DFT results

HF adsorbed on bare hexagonal La2O3(0001), coverage 0.83 per nm², reacted: split into F (on La) and H (on O), 1 F-H bond opened by ωB97M-V//r²SCAN+rVV10 (remark: not checked against measurements) → adsorption energy of the reacted state relative to the gas-phase molecule (negative if exothermic) -1.61 eV
zincblende SiC, point defect K_{i} by DD-RSH-CAM → nearest-neighbour K–C distance, charge state +1 2.01 angstrom, nearest-neighbour K–C distance, charge state 0 2.01 angstrom
the reaction Ta(NH)F3* → TaNF3* + H* on N-terminated ε-TaN(10-11) by optB88-vdW//rev-vdW-DF2 (remark: this method puts whole depositions too far uphill) → reaction energy for separately adsorbed reactants and products -0.79 eV
atomic P adsorbed on Si-terminated TaSi2(10-12) by rev-vdW-DF2 (remark: this method missed its lab check) → formation energy w.r.t. PH3(g) + H2(g) -1.41 eV
Mo(110)-(2×1) with 0.5 ML of O in threefold hollow sites, Ru atom (in O4Ru; bonded to 4 O, and to 2 Mo of the surface) of reacted RuO4 (split into O3Ru (on Mo) and O (on Mo)), coverage 0.89 per nm² by r²SCAN+rVV10 (remark: other products may be lower) → min. Ru-O bond distance 1.65 angstrom, longest Ru–O bond 2.31 angstrom, distance from Ru to the nearest surface Mo atom 2.66 angstrom, length of the longest bond from ruthenium to surface molybdenum 2.73 angstrom, height h above the top non-H atom of the adsorbate-free slab 1.1 angstrom
amorphous 4:2:3 indium-gallium-zinc oxide, H atom (neighbours In at 1.82 Å (which has 5 O), In at 2.03 Å (5 O), Ga at 2.15 Å (4 O); nearest O at 2.24 and 2.32 Å) at interstitial H (charge -1; as H on metal; nearest metals In at 1.8 Å, In at 2.0 Å, Ga at 2.1 Å, In at 2.6 Å and In at 3.5 Å) by HSE06 on r²SCAN geometries (remark: such values missed their lab check, which had only other elements; a learned potential made the glass; usually not the lowest form at this charge) → ²H quadrupole coupling constant C_Q 0.044 MHz, electric field gradient asymmetry parameter 0.60
a free-standing (010) film of 2 cation layers cut from brookite (Pbca) TiO2, indexed on a 9.2 × 5.4 × 5.1 Å cell, bare by r²SCAN on r²SCAN+rVV10 geometries (remark: not checked against measurements; these methods wrongly put other TiO2 phases below rutile) → total energy of the uncleaved crystal relative to that of bulk rutile (space group P42/mnm) -28.7 meV per cation
pair of (001) TiN electrodes separated by amorphous HfO2 and amorphous SiO2 (stack enriched in O by 1.7 atoms/nm²), N atom (bonded to 6 Ti at 2.09 to 2.13 Å; 3.0 Å from the defect's centre; 2.1 Å into the electrode from the electrode's outer plane against the amorphous HfO2) at O on N's site (4.2 Å into the electrode from the electrode's outer plane against the amorphous HfO2) in a stack by PBEsol ΔSCF on r²SCAN geometries (remark: atoms' shifts narrowly missed their lab check; one small model of the interface) → ΔBE (N 1s, same atom, with defect minus without) 0.09 eV, initial-state component of the N 1s CLS vs. the same atom in the defect-free cell 0.08 eV, final-state relaxation contribution to the N 1s BE shift vs. the same atom with no defect 0.01 eV